When the reaction O-[C3H9Si]* + WF6 → O-WF5* + [C3H9Si]F at a full inhibitor layer of (dimethylamino)trimethylsilane (bound by SiMe3(NMe2) + H* → SiC3H9* + C2H7N; 2.8 per nm²), less one molecule per cell, on amorphous SiO2 with 4.1 OH per nm² (1.45 nm² cell) is calculated with optB88-vdW//r2SCAN+rVV10 (remark: not checked against measurements; one patch of a glass that a learned potential made; the slab has a lower form), the transition-state energy (relative to the separated reactants) is 1.48 eV, the activation barrier (from the adsorbed state) is 1.99 eV, the reaction energy (from the separated reactants to the adsorbed products) is -0.74 eV and the reaction energy (from the separated reactants to the separated products) is -0.05 eV.